First-principles data

Cs2Mg2S3 [C2/m] by r2SCAN + spin-orbit coupling => spin splitting of the valence band 0.00 meV, linear-in-k valence-band spin-splitting parameter 0.00 eV Å, spin splitting Δ<sub>CB</sub> 0.00 meV, conduction-band spin-splitting coefficient α 0.00 eV Å
SrPTe<sub>3</sub> [P2<sub>1</sub>/c] by r2SCAN + spin-orbit coupling => spin splitting of the valence band 0.00 meV, linear-in-k valence-band spin-splitting parameter 0.00 eV Å, spin splitting Δ<sub>CB</sub> 0.00 meV, conduction-band spin-splitting coefficient α 0.00 eV Å
calcium tungstate (CaWO<sub>4</sub>) [I4<sub>1</sub>/a] by r2SCAN + spin-orbit coupling => spin splitting of the valence band 0.00 meV, linear-in-k valence-band spin-splitting parameter 0.00 eV Å, spin splitting Δ<sub>CB</sub> 0.00 meV, conduction-band spin-splitting coefficient α 0.00 eV Å
C<sub>2</sub>H<sub>3</sub>Cd<sub>2</sub>N<sub>3</sub>O<sub>5</sub>S [C2/c] by r2SCAN + spin-orbit coupling => spin splitting of the valence band 0.00 meV, linear-in-k valence-band spin-splitting parameter 0.00 eV Å, spin splitting Δ<sub>CB</sub> 0.00 meV, conduction-band spin-splitting coefficient α 0.00 eV Å
barium hexathiohypodiphosphate (Ba<sub>2</sub>P<sub>2</sub>S<sub>6</sub>) [P2<sub>1</sub>/c] by r2SCAN + spin-orbit coupling => spin splitting of the valence band 0.00 meV, linear-in-k valence-band spin-splitting parameter 0.00 eV Å, spin splitting Δ<sub>CB</sub> 0.00 meV, conduction-band spin-splitting coefficient α 0.00 eV Å
RuTe8Cl2 [C2/c] by r2SCAN + spin-orbit coupling => spin splitting of the valence band 0.00 meV, linear-in-k valence-band spin-splitting parameter 0.00 eV Å, spin splitting Δ<sub>CB</sub> 0.00 meV, conduction-band spin-splitting coefficient α 0.00 eV Å
yttrium bismuth sulfide (Y<sub>2</sub>Bi<sub>4</sub>S<sub>9</sub>) [P-3c1] by r2SCAN + spin-orbit coupling => spin splitting of the valence band 0.00 meV, linear-in-k valence-band spin-splitting parameter 0.00 eV Å, spin splitting Δ<sub>CB</sub> 0.00 meV, conduction-band spin-splitting coefficient α 0.00 eV Å
C8H13NO3 [P-1] by r2SCAN + spin-orbit coupling => spin splitting of the valence band 0.00 meV, linear-in-k valence-band spin-splitting parameter 0.00 eV Å, spin splitting Δ<sub>CB</sub> 0.00 meV, conduction-band spin-splitting coefficient α 0.00 eV Å